Simulation summary

| Formula | Space group | System | Functional | DOS within ~0.4 eV of E_F [states/eV per atom] |
|---|---|---|---|---|
| V4C2PS | P-6m2 | neutral vanadium vacancy (site 1 of 2), 32 atoms/cell | LDA | 0.550 |